Computed values

| Compound | Case | Functional | Remark | Bond length d(N-C) [angstrom] | Bond length d(N-Hf) [angstrom] | H···acceptor distance of the hydrogen bond accepted from O [angstrom] | Perpendicular height above the outermost heavy atom of the adsorbate-free substrate [angstrom] |
|---|---|---|---|---|---|---|---|
| amorphous Al2O3 with 7.2 OH per nm² | N atom (bonded to 2 C and Hf; accepting an H bond from O; one of 4 alike) of intact adsorbed Hf(NEt2)4, coverage 0.45 per nm² | r²SCAN+rVV10 | one small patch, and a learned potential made the glass; the surface is metastable, as it has a lower form; at best metastable, as a reacted form is lower | 1.45 | 2.15 | 1.89 | 1.3 |